Calculated properties

| crystal | space group | case | functional | remark | result |
|---|---|---|---|---|---|
| amorphous Si3N4 with 4.3 NH2 and 4.3 NH per nm² | - | N atom (in a molecule with no bond to the surface; bonded to 2 H and C; accepting an H bond from N, donating 2 H bonds to N) of intact adsorbed aniline, coverage 0.86 per nm² | HSE06 ΔSCF on r2SCAN+rVV10 geometries | not checked against measurements; one small patch, and a learned potential made the glass; the surface is metastable, as it has a lower form | N 1s core-level shift (CLS) referenced to N bonded to 2 H and C in a free aniline molecule -2.43 eV |
| C (carbon) | Fd-3m | B_C–C_i center, charge 0, spin 1/2, about Cs symmetry, nucleus: B with 5 C at 1.54 to 1.89 Å, part of the defect, 1.54 Å from the atom with the most spin | PBEsol on HSE06 geometries | - | isotropic ¹¹B hyperfine coupling constant -11.4 MHz; A_dip(¹¹B) (A∥ = A_iso + 2A_dip) 1.85 MHz; ¹¹B nuclear quadrupole coupling eQV_zz/h 1.71 MHz; net spin within the atom's Voronoi cell 0.013 electrons |
| Ta(CH3)3(NH)Cl2 adsorbed on the N-terminated (10-11) surface of ε-TaN | - | - | optB88-vdW//rev-vdW-DF2 | the same calculation in rev-vdW-DF2 missed its lab check; some starts fell apart, so it may be short-lived | E_form (ref. Ta(s), CH4(g), HCl(g), NH3(g), H2(g)) -3.47 eV |
| amorphous InGaZnO_x (In/Ga/Zn molar ratio 1/3/6) | - | O atom (bonded to 2 Ga and 1 Zn; to 2 Ga and 2 Zn without the defect; 3.23 Å from the defect) at an O vacancy (charge +2; the missing O was bonded to 2 Ga and 2 Zn; nearest metals Zn at 2.1 Å, Ga at 2.5 Å, Zn at 2.5 Å, Ga at 3.3 Å and Ga at 3.3 Å) | LAK on r2SCAN geometries | such values missed their lab check; a learned potential made the glass; includes a lasting rearrangement of the glass | ¹⁷O QCC (C_Q) 4.81 MHz |
| unfunctionalized hexagonal La2O3(0001) | - | reaction La* + 3 HCl(g) + 2 CO(g) → La vacancy holding 3 H + LaCl3(CO)2(g) at a top La atom (originally bonded to 6 O), 1.20 nm² cell | HSE06-D3(BJ)//r2SCAN+rVV10 | not checked against measurements; the last uptake includes an O atom's return to its site | overall reaction energy per atom removed -1.89 eV |
| interstitial Cu near the a-HfO2/a-InGaZn4O7 interface | - | 1.7 Å into the amorphous InGaZn4O7 from interface 2, bonded to 4 O at charge +3, bonded to 3 O + 2 Zn at charge +1 | HSE06 hybrid DFT | one site in one model; the defect moves or rebonds away from this site; its depth differs with its charge; this method missed its lab check | isotropic 63Cu hyperfine splitting constant of the atom bearing the most spin density, in the +2 charge state -114.6 MHz |
| Se_Si + H near the SiO2/Si(001) interface | - | 3.7 Å into the Si from interface 1 | HISS | one site in one model; not checked against measurements | energy gain on capture of a free H atom (positive if bound) without change of the charge state +1 2.73 eV; energy gain on capture of a free H atom (positive if bound) without change of the charge state 0 2.56 eV; energy gained on binding a free hydrogen atom when the Fermi level lies at the valence band maximum of silicon 2.22 eV; H detachment energy to a free atom (electron chemical potential at Si midgap, positive if bound) 2.73 eV; E_b vs. free H atom (E_F = E_C of Si, positive if bound) 2.62 eV |
| fluorinated rutile SnO2 (110) facet with 9.3 × 10¹⁴ F atoms/cm² | - | reaction Sn(tfac)4* → Sn vacancy + Sn(tfac)4(g) (tfac = trifluoroacetylacetonate) at a top Sn atom (originally bonded to 5 O and 1 F), 1.29 nm² cell | RPBE//r2SCAN+rVV10 | not checked against measurements; a state may be metastable; crowded by its periodic images; sensitive to the slab's thickness; the last uptake includes an O atom's return to its site | E_des of the etch product -0.67 eV |
| the reaction Ni(tmeda)Cl2* → Ni(tmeda)Cl* + Cl* on Ni/Si-terminated NiSi(010) (axes b < a < c) | - | tmeda: tetramethylethylenediamine | optB88-vdW//rev-vdW-DF2 | the same calculation in rev-vdW-DF2 missed its lab check; the barrier may be too low, as DFT didn't follow the whole path; it probably has a faster way to split | E_a from the adsorbed reactant 0.15 eV; apparent activation energy relative to the gas-phase reactant -2.90 eV |
| third transition state for cleavage of the W–O bond in the WO3 cluster model WO2(OH)-OWO2OH by HF2⁻ in aqueous solution | - | 6 further explicit waters, etchant at 1 mol/L, a path on which the metal first binds the new group; at this point: W-O breaks | B3LYP-D4/C-PCM | - | W(central)–O(leaving) bond length 3.114 Å; magnitude of the imaginary frequency ν‡ 36 1/cm |
| atomic silicon adsorbed on molybdenum (321) with silicon preadsorbed at 5.4 atoms/nm² | - | 1.11 nm² cell | r2SCAN+rVV10//rev-vdW-DF2 | the same calculation in rev-vdW-DF2 missed its lab check on clean surfaces | formation energy w.r.t. SiH4(g) + H2(g) -0.71 eV; ΔΔE_ads vs. clean surface (positive = weaker binding) 1.18 eV |
| gas-phase protolysis MoCp2Cl2 + HCOOH → Mo(HCOO)CpCl2 + CpH | - | - | ωB97M-V//ωB97X-D3(BJ) | this method missed its lab check on activation energies | TS enthalpy relative to isolated reactants (triplet surface, T = 298 K) 119.3 kJ/mol |
| ScAl | Pm-3m | Hf_Sc center | r2SCAN meta-GGA | - | QTAIM atomic charge q(Hf) 0.58 e; atomic magnetic moment of hafnium 0 μ_B; defect relaxation volume -1.9 Å3; minimum Hf-Al distance 2.91 Å; minimum Hf-Sc distance 3.35 Å |
| clean Rh(111) single-crystal surface | - | ordered monolayer of the carboxylic acid C13H23F3O2 (R-COOH → RCOO* + ½ H2, R = 12,12,12-trifluorododecyl), 4.02 molecules per nm², 1 per cell | rev-vdW-DF2 | - | number of gauche dihedrals in the tail chains 0 per cell; average number of bonds to the surface 2 per molecule; mean bond length between adsorbate O and surface Rh 2.08 Å |
| HfSiO4 (hafnium(IV) silicate) | I41/amd | F_O–P_Si center, charge +1, spin 1/2, about Cs symmetry, nucleus: O with 1 Si at 1.64 Å and 2 Hf at 2.13 to 2.28 Å, 2.78 Å from the atom with the most spin, mean of 2 alike | PBEsol on HSE06 geometries | this charge is never the stable one | ¹⁷O Fermi contact term -20.1 MHz; axial component of the ¹⁷O hyperfine tensor, (A∥ − A_iso)/2 -8.32 MHz; quadrupolar coupling constant χ of oxygen-17 -2.41 MHz; net spin within the atom's Voronoi cell 0.058 electrons |
| free-standing (-111) slab of monoclinic (P21/c) Hf0.5Zr0.5O2 with 6 cation layers | - | Hf and Zr in alternate planes, bare, doped with 2 Sm for Hf and 1 O vacancy per 44 Å² cell, dopants in the second cation layer | r2SCAN+rVV10 | not checked against measurements; includes a move of the O vacancy to the surface; the k-mesh can miss a band edge; 4f levels left out | ionization potential (IP) at the face nearest the dopants 6.56 eV; ionization energy at the surface far from the dopants 6.81 eV; dopant-side electron affinity 2.50 eV; E_vac − E_CBM at the far surface 2.76 eV; theoretical band-gap energy (counting any surface states) 4.06 eV |
| surface step Al(C2H5)2* + NiCl2* → Al(C2H5)2Cl* + NiCl* on the aluminum-terminated (100) face of NiAl | - | - | r2SCAN+rVV10//rev-vdW-DF2 | this method puts whole depositions too far uphill | surface reaction energy ΔE, each adsorbate in its own cell 0.21 eV |
| ordered Hf0.5Zr0.5O2 | Pc | C_O–Si_Hf center, polar orthorhombic phase, Hf and Zr in alternate (001) planes, charge -1, spin 1/2, on the O site with 2 Hf and 2 Zr at a mean 2.19 Å, about C1 symmetry, nucleus: Zr with 6 O at 2.04 to 2.28 Å and 1 C at 2.33 Å, 2.33 Å from the atom with the most spin | r2SCAN on HSE06 geometries | this charge is never the stable one; the isotropic part lacks core polarization; in a test radical the isotropic part was over 25% off the all-electron value | Zr-91 spin-dipolar hyperfine constant A_dip (A∥ = A_iso + 2A_dip) -6.89 MHz |
| Co at the Mo/TaN coincidence phase boundary, (110) plane of Mo against the N-terminated (0001) plane of WC-type TaN | - | one solute atom per 1.05 nm², matched at 15:14 surface cells, rotated by 0.4°, TaN strained by 1.4% and -0.7% | r2SCAN meta-GGA | not checked against measurements; an idealized interface, with no sites tried inside the TaN; the fracture surfaces are metastable | E_seg^FS, solute from a bulk substitutional site in Mo to the TaN fracture surface (negative = binding) -0.88 eV |
| gaseous Y(allyl)3 | - | name: tris(allyl)yttrium | ωB97M-V without VV10//ωB97X-D3(BJ) | - | dipole moment 0.19 D |
| zinc-blende Si0.5Ge0.5 | - | Vac_Si–O_i center, an ordered alloy, net spin 0 μB at charge 0 and 1 μB at charge -1 | HISS + one-dimensional multiphonon theory with HSE06 coupling | the same atoms are lower as another defect; other routes probably dominate; such values missed their lab check badly, and real capture can be far faster | direct multiphonon electron capture cross-section at 300 K, charge state 0 9.3e-22 cm² |
| fluorinated monoclinic HfO2(-111) surface (18.3 F/nm²) | - | surface Hf atom (bonded to 4 F and 4 O; 2.2 Å below the adsorbate-free surface's top heavy atom) beside intact adsorbed CF3COOH, coverage 0.76 per nm² | HSE06 ΔSCF on r2SCAN+rVV10 geometries | its lab check passed, but had no case like this; the surface is metastable, as it has a lower form; its calibration, in a metal, may not carry over; a bond of the surface opens; less sure for a transition metal in a compound | BE(Hf 4f7/2) relative to E_vac of the surface prior to adsorption (single-line experimental calibration) 24.89 eV |
| a-SrTiO3 | - | reaction Sr-O + H2 → Sr-H + H-O of one molecule with one Sr-O bond, at one 2.48 Å bond picked as typical, with the attacked Sr bonded to 6 O, and the leaving O to 1 Ti and 3 Sr at angles of 99°, 110° and 149° to the bond | r2SCAN+rVV10 | a learned potential made the glass; other bonds change too | zero-point contribution to the precursor-state energy (referenced to the gas-phase molecule and pristine glass) 0.18 eV |
| InGaZnO4 (indium gallium zinc oxide) | P2/m | Li_Zn–Li_Zn center, Ga and Zn ordered in rows, charge -1, spin 1/2, about Cs symmetry, nucleus: O with 2 Ga at 1.86 to 2.12 Å and 2 Zn at 2.03 Å, 2.67 Å from the atom with the most spin | DD-PBE0 on HSE06 geometries | - | ¹⁷O Fermi contact term -5.41 MHz; axial component of the ¹⁷O hyperfine tensor, (A∥ − A_iso)/2 -7.71 MHz; quadrupolar coupling constant χ of oxygen-17 -2.74 MHz; net spin within the atom's Voronoi cell 0.040 electrons |
| amorphous InGaZnO_x (In/Ga/Zn molar ratio 2/3/1) | - | O atom (bonded to 2 Ga and 1 Zn; 3.00 Å from the defect) at interstitial H (charge -1; as H on metal; nearest metals Zn at 1.7 Å, Ga at 2.0 Å, In at 2.2 Å, In at 2.3 Å and Zn at 2.9 Å) | HSE06 on r2SCAN geometries | such values missed their lab check; a learned potential made the glass; usually not the lowest form at this charge | ¹⁷O QCC (C_Q) 5.06 MHz |
| gaseous CuF(OH) | - | name: fluoro(hydroxo)copper | binary-encounter-Bethe (BEB) theory on G0W0 levels//ωB97X-D3(BJ) | not checked against measurements | electron-impact ionization rate constant (Maxwellian EEDF, T_e = 2 eV) 4.9e-17 m³/s; electron-impact ionization rate constant (Maxwellian EEDF, T_e = 3 eV) 5.8e-16 m³/s; electron-impact ionization rate constant (Maxwellian EEDF, T_e = 5 eV) 5e-15 m³/s; electron-impact ionization rate constant (Maxwellian EEDF, T_e = 10 eV) 3.2e-14 m³/s |
| InAlP2 (P-4m2) with C on 12.5% of the Al sites (1.4×10²¹ cm⁻³) | - | ordered alloy, periodic array of neutral dopants, at the undoped r2SCAN lattice, site symmetry m, no spin-orbit coupling | TASK on r2SCAN geometries | not checked against measurements; another form is close in energy, and other methods may prefer it | dopant-induced energy shift of the lowest level arising from conduction-band-edge splitting in the majority-spin channel 0.125 eV; fraction of the majority-spin conduction-band-edge spectral weight in the lowest of its split levels 58 %; shift ΔE of the second-lowest CBM-derived majority-spin level upon doping 0.307 eV; second-lowest split CB-edge level spectral weight, majority spin 19 %; third-lowest conduction band edge sublevel shift on doping (majority spin) 0.735 eV; percentage spectral weight of the third-lowest split CBM level, majority-spin channel 7 % |
| Mg_Ga near the a-HfO2/a-InGa3Zn2O8 interface | - | 0.5 Å into the amorphous InGa3Zn2O8 from interface 2, at a site bonded to 4 O | HSE06 hybrid DFT | one site in one model; a metastable level; this method missed its lab check; includes rebonding | E − E_V of amorphous InGa3Zn2O8 for the vertical 0 → -1 transition 2.68 eV; E_relax after vertical transition (0 → -1) 1.68 eV; mass-weighted structural difference between the equilibrium geometries in charge states 0 and -1 4.7 amu^½ Å |
| gas-phase dissociative ionization e⁻ + Ge(OH)(iPr-amd) → Ge(iPr-amd) + OH⁺ + 2 e⁻ | - | iPr-amd: N,N'-diisopropylacetamidinato | r2SCAN-D4//ωB97X-D3(BJ) | not checked against measurements | minimum energy thermochemically required for the reaction at 0 K 16.98 eV |
| gas-phase dissociation Mg(OH)(acac) → Mg(acac) + OH | - | acac: acetylacetonato | PBE0-D3(BJ)//ωB97X-D3(BJ) | not checked against measurements | bond dissociation energy at 0 K 4.66 eV |
| gaseous GeHMe2 | - | name: hydridodimethylgermanium | binary-encounter-Bethe (BEB) theory on G0W0 levels//ωB97X-D3(BJ) | not checked against measurements | peak position of the electron-impact ionization cross section 64 eV |
| 4H-carborundum | P63mc | P_C–Ti_Si center, on the quasi-cubic site of C and the quasi-cubic site of Si, net spin 0 μB at charge +1 and 1 μB at charge 0 | r2SCAN + one-dimensional multiphonon theory with HSE06 coupling | from an extrapolated curve; depends on where the coupling is taken; such values missed their lab check badly, and real capture can be far faster | direct multiphonon electron capture cross-section at 300 K, charge state +1 2.8e-14 cm² |